Simulation summary

## CoHfNiSi2 in C2/m
r²SCAN results
remark: doubtful: a missing or small moment may come from starting with too little spin, or none
mean density of states in a window of roughly ±0.4 eV centred on E_F: 0.581 states/eV per atom